Calculated properties

Boltzmann equation in PET-OMat, on a structure that the potential relaxed and DFT didn't gives Tm2PS2F (P21/m) (temperature: 300) an orientationally averaged κph at room temperature from the BTE with MLIP force constants of 3.71 W m-1 K-1, a κph at room temperature along the most thermally conductive direction, from the BTE using a machine learning potential (MLP) of 4.42 W m-1 K-1, a LTC in the most thermally resistive direction at room temperature from the phonon Boltzmann equation with MLIP force constants of 2.45 W m-1 K-1, a ratio of κL along the most conductive direction to that along the least conductive at room temperature (Boltzmann transport, ML interatomic potential) of 1.80, an isotopically pure mean κL at room temperature (MLIP, BTE) of 3.72 W m-1 K-1 and a MLIP-BTE average phonon linewidth normalized by frequency at room temperature of 2.3 %.
Boltzmann equation in PET-MAD, on a structure that the potential relaxed and DFT didn't gives TiMg2GeO6 (R3) (temperature: 300) an orientationally averaged κph at room temperature from the BTE with MLIP force constants of 10.54 W m-1 K-1, a κph at room temperature along the most thermally conductive direction, from the BTE using a machine learning potential (MLP) of 11.45 W m-1 K-1, a LTC in the most thermally resistive direction at room temperature from the phonon Boltzmann equation with MLIP force constants of 8.72 W m-1 K-1, a ratio of κL along the most conductive direction to that along the least conductive at room temperature (Boltzmann transport, ML interatomic potential) of 1.31, an isotopically pure mean κL at room temperature (MLIP, BTE) of 10.71 W m-1 K-1 and a MLIP-BTE average phonon linewidth normalized by frequency at room temperature of 1.5 %.
Boltzmann equation in PET-OMat (on a structure that the potential relaxed and DFT didn't) predicts that Al2Fe4VTa (P4/mmm) (temperature: 300) has an orientationally averaged κph at room temperature from the BTE with MLIP force constants of 24.50 W m-1 K-1, a κph at room temperature along the most thermally conductive direction, from the BTE using a machine learning potential (MLP) of 26.30 W m-1 K-1, a LTC in the most thermally resistive direction at room temperature from the phonon Boltzmann equation with MLIP force constants of 20.8 W m-1 K-1, a ratio of κL along the most conductive direction to that along the least conductive at room temperature (Boltzmann transport, ML interatomic potential) of 1.26, an isotopically pure mean κL at room temperature (MLIP, BTE) of 25.00 W m-1 K-1 and a MLIP-BTE average phonon linewidth normalized by frequency at room temperature of 0.3 %.
As measured, CuInS2 (chalcopyrite, I-42d) has a thermal conductivity of 0.037 W/(cm K), or 3.7 W/(m K). Boltzmann equation in PET-MAD, on a structure that the potential relaxed and DFT didn't gives CuAu-ordered CuInS2 (P-4m2) (temperature: 300) an orientationally averaged κph at room temperature from the BTE with MLIP force constants of 7.85 W m-1 K-1, a κph at room temperature along the most thermally conductive direction, from the BTE using a machine learning potential (MLP) of 8.39 W m-1 K-1, a LTC in the most thermally resistive direction at room temperature from the phonon Boltzmann equation with MLIP force constants of 6.77 W m-1 K-1, a ratio of κL along the most conductive direction to that along the least conductive at room temperature (Boltzmann transport, ML interatomic potential) of 1.24, an isotopically pure mean κL at room temperature (MLIP, BTE) of 7.89 W m-1 K-1 and a MLIP-BTE average phonon linewidth normalized by frequency at room temperature of 2.1 %.
Boltzmann equation in PET-MAD, on a structure that the potential relaxed and DFT didn't gives GaCs3S3 (C2/m) (temperature: 300) an orientationally averaged κph at room temperature from the BTE with MLIP force constants of 0.59 W m-1 K-1, a κph at room temperature along the most thermally conductive direction, from the BTE using a machine learning potential (MLP) of 0.70 W m-1 K-1, a LTC in the most thermally resistive direction at room temperature from the phonon Boltzmann equation with MLIP force constants of 0.48 W m-1 K-1, a ratio of κL along the most conductive direction to that along the least conductive at room temperature (Boltzmann transport, ML interatomic potential) of 1.47, an isotopically pure mean κL at room temperature (MLIP, BTE) of 0.59 W m-1 K-1 and a MLIP-BTE average phonon linewidth normalized by frequency at room temperature of 5.4 %.
Boltzmann equation in PET-MAD, on a structure that the potential relaxed and DFT didn't predicts that Bi2Mg2Ba (P-3m1) (temperature: 300) has an orientationally averaged κph at room temperature from the BTE with MLIP force constants of 4.96 W m-1 K-1, a κph at room temperature along the most thermally conductive direction, from the BTE using a machine learning potential (MLP) of 5.00 W m-1 K-1, a LTC in the most thermally resistive direction at room temperature from the phonon Boltzmann equation with MLIP force constants of 4.93 W m-1 K-1, a ratio of κL along the most conductive direction to that along the least conductive at room temperature (Boltzmann transport, ML interatomic potential) of 1.01, an isotopically pure mean κL at room temperature (MLIP, BTE) of 5.00 W m-1 K-1 and a MLIP-BTE average phonon linewidth normalized by frequency at room temperature of 0.9 %.
Boltzmann equation in PET-MAD, on a structure that the potential relaxed and DFT didn't gives Ba3Br4Cl2 (Amm2) (temperature: 300) an orientationally averaged κph at room temperature from the BTE with MLIP force constants of 0.77 W m-1 K-1, a κph at room temperature along the most thermally conductive direction, from the BTE using a machine learning potential (MLP) of 0.82 W m-1 K-1, a LTC in the most thermally resistive direction at room temperature from the phonon Boltzmann equation with MLIP force constants of 0.73 W m-1 K-1, a ratio of κL along the most conductive direction to that along the least conductive at room temperature (Boltzmann transport, ML interatomic potential) of 1.14, an isotopically pure mean κL at room temperature (MLIP, BTE) of 0.77 W m-1 K-1 and a MLIP-BTE average phonon linewidth normalized by frequency at room temperature of 3.8 %.
Boltzmann equation in PET-OMAD (on a structure that the potential relaxed and DFT didn't) gives ZnNaP (P-6m2) (temperature: 300) an orientationally averaged κph at room temperature from the BTE with MLIP force constants of 3.20 W m-1 K-1, a κph at room temperature along the most thermally conductive direction, from the BTE using a machine learning potential (MLP) of 4.10 W m-1 K-1, a LTC in the most thermally resistive direction at room temperature from the phonon Boltzmann equation with MLIP force constants of 1.40 W m-1 K-1, a ratio of κL along the most conductive direction to that along the least conductive at room temperature (Boltzmann transport, ML interatomic potential) of 2.86, an isotopically pure mean κL at room temperature (MLIP, BTE) of 3.20 W m-1 K-1 and a MLIP-BTE average phonon linewidth normalized by frequency at room temperature of 3.3 %.
Boltzmann equation in PET-MAD, on a structure that the potential relaxed and DFT didn't gives AlRhB2O6 (R-3) (temperature: 300) an orientationally averaged κph at room temperature from the BTE with MLIP force constants of 40.16 W m-1 K-1, a κph at room temperature along the most thermally conductive direction, from the BTE using a machine learning potential (MLP) of 44.30 W m-1 K-1, a LTC in the most thermally resistive direction at room temperature from the phonon Boltzmann equation with MLIP force constants of 31.89 W m-1 K-1, a ratio of κL along the most conductive direction to that along the least conductive at room temperature (Boltzmann transport, ML interatomic potential) of 1.39, an isotopically pure mean κL at room temperature (MLIP, BTE) of 40.46 W m-1 K-1 and a MLIP-BTE average phonon linewidth normalized by frequency at room temperature of 0.6 %.
Boltzmann equation in PET-OMat, on a structure that the potential relaxed and DFT didn't predicts that UTm2CaO7 (Cmcm) (temperature: 300) has an orientationally averaged κph at room temperature from the BTE with MLIP force constants of 1.93 W m-1 K-1, a κph at room temperature along the most thermally conductive direction, from the BTE using a machine learning potential (MLP) of 2.13 W m-1 K-1, a LTC in the most thermally resistive direction at room temperature from the phonon Boltzmann equation with MLIP force constants of 1.75 W m-1 K-1, a ratio of κL along the most conductive direction to that along the least conductive at room temperature (Boltzmann transport, ML interatomic potential) of 1.22, an isotopically pure mean κL at room temperature (MLIP, BTE) of 1.93 W m-1 K-1 and a MLIP-BTE average phonon linewidth normalized by frequency at room temperature of 6.1 %.
Boltzmann equation in PET-MAD, on a structure that the potential relaxed and DFT didn't predicts that Ga3Lu2TlO9 (P63cm) (temperature: 300) has an orientationally averaged κph at room temperature from the BTE with MLIP force constants of 9.68 W m-1 K-1, a κph at room temperature along the most thermally conductive direction, from the BTE using a machine learning potential (MLP) of 11.35 W m-1 K-1, a LTC in the most thermally resistive direction at room temperature from the phonon Boltzmann equation with MLIP force constants of 8.84 W m-1 K-1, a ratio of κL along the most conductive direction to that along the least conductive at room temperature (Boltzmann transport, ML interatomic potential) of 1.28, an isotopically pure mean κL at room temperature (MLIP, BTE) of 9.81 W m-1 K-1 and a MLIP-BTE average phonon linewidth normalized by frequency at room temperature of 2.4 %.
Boltzmann equation in PET-MAD, on a structure that the potential relaxed and DFT didn't predicts that BeMgF4 (I41/a) (temperature: 300) has an orientationally averaged κph at room temperature from the BTE with MLIP force constants of 3.45 W m-1 K-1, a κph at room temperature along the most thermally conductive direction, from the BTE using a machine learning potential (MLP) of 4.16 W m-1 K-1, a LTC in the most thermally resistive direction at room temperature from the phonon Boltzmann equation with MLIP force constants of 2.04 W m-1 K-1, a ratio of κL along the most conductive direction to that along the least conductive at room temperature (Boltzmann transport, ML interatomic potential) of 2.03, an isotopically pure mean κL at room temperature (MLIP, BTE) of 3.46 W m-1 K-1 and a MLIP-BTE average phonon linewidth normalized by frequency at room temperature of 3.8 %.
Boltzmann equation in PET-OMat, on a structure that the potential relaxed and DFT didn't predicts that CeSrO3 (Pnma) (temperature: 300) has an orientationally averaged κph at room temperature from the BTE with MLIP force constants of 2.04 W m-1 K-1, a κph at room temperature along the most thermally conductive direction, from the BTE using a machine learning potential (MLP) of 2.25 W m-1 K-1, a LTC in the most thermally resistive direction at room temperature from the phonon Boltzmann equation with MLIP force constants of 1.76 W m-1 K-1, a ratio of κL along the most conductive direction to that along the least conductive at room temperature (Boltzmann transport, ML interatomic potential) of 1.28, an isotopically pure mean κL at room temperature (MLIP, BTE) of 2.04 W m-1 K-1 and a MLIP-BTE average phonon linewidth normalized by frequency at room temperature of 5.4 %.
Boltzmann equation in PET-OMAD, on a structure that the potential relaxed and DFT didn't gives NbSeCl (P63mc) (temperature: 300) an orientationally averaged κph at room temperature from the BTE with MLIP force constants of 28.27 W m-1 K-1, a κph at room temperature along the most thermally conductive direction, from the BTE using a machine learning potential (MLP) of 42.06 W m-1 K-1, a LTC in the most thermally resistive direction at room temperature from the phonon Boltzmann equation with MLIP force constants of 0.68 W m-1 K-1, a ratio of κL along the most conductive direction to that along the least conductive at room temperature (Boltzmann transport, ML interatomic potential) of 61.57, an isotopically pure mean κL at room temperature (MLIP, BTE) of 29.61 W m-1 K-1 and a MLIP-BTE average phonon linewidth normalized by frequency at room temperature of 0.5 %.
Boltzmann equation in PET-MAD, on a structure that the potential relaxed and DFT didn't predicts that CsPN2 (C2/c) (temperature: 300) has an orientationally averaged κph at room temperature from the BTE with MLIP force constants of 16.28 W m-1 K-1, a κph at room temperature along the most thermally conductive direction, from the BTE using a machine learning potential (MLP) of 47.09 W m-1 K-1, a LTC in the most thermally resistive direction at room temperature from the phonon Boltzmann equation with MLIP force constants of 0.73 W m-1 K-1, a ratio of κL along the most conductive direction to that along the least conductive at room temperature (Boltzmann transport, ML interatomic potential) of 64.44, an isotopically pure mean κL at room temperature (MLIP, BTE) of 16.35 W m-1 K-1 and a MLIP-BTE average phonon linewidth normalized by frequency at room temperature of 3.2 %.
Boltzmann equation in PET-OMAD (on a structure that the potential relaxed and DFT didn't) predicts that MgNaP (P4/nmm) (temperature: 300) has an orientationally averaged κph at room temperature from the BTE with MLIP force constants of 2.10 W m-1 K-1, a κph at room temperature along the most thermally conductive direction, from the BTE using a machine learning potential (MLP) of 2.50 W m-1 K-1, a LTC in the most thermally resistive direction at room temperature from the phonon Boltzmann equation with MLIP force constants of 1.40 W m-1 K-1, a ratio of κL along the most conductive direction to that along the least conductive at room temperature (Boltzmann transport, ML interatomic potential) of 1.86, an isotopically pure mean κL at room temperature (MLIP, BTE) of 2.20 W m-1 K-1 and a MLIP-BTE average phonon linewidth normalized by frequency at room temperature of 6.3 %.